Simulation summary

crystal & space group & theory & plasma energy ħω_p [eV] & Fermi velocity v$_F$ (rms) [×10⁵ m/s] & ρ$_{0λ}$ product [×10⁻¹⁶ Ω m²] & plasma frequency along the direction where it is lowest [eV] & maximum plasma energy ħω_p [eV] & ρλ product along the best axis [×10⁻¹⁶ Ω m²] \\
\hline
FeRh$_4$In$_3$ & P4/mmm & r2SCAN meta-GGA & 3.18 & 4.44 & 25.0 & 2.41 & 3.50 & 21.7 \\